DFT results

tetragonal Ta2Te (P4/nmm) / r2SCAN+rVV10 / exfoliation energy normalised by in-plane area: 32.3 meV/Å²
monoclinic BiThO3(IO3) (P21/c) / r2SCAN+D4 / exfoliation energy normalised by in-plane area: 42.3 meV/Å² / exfoliation energy E_exf (dispersion term omitted): 27.6 meV/Å²